Simulation summary

We ran MACE-MPA-0 (machine-learned potential) on rhombohedral Tl$_3$GaAl$_4$ (space group R$\bar{3}$m) (remark: doubtful: the cell and its end members may not have kept one structure) and found that its mixing enthalpy with respect to R$\bar{3}$m GaAl and R$\bar{3}$m TlAl is 47.65 meV per atom.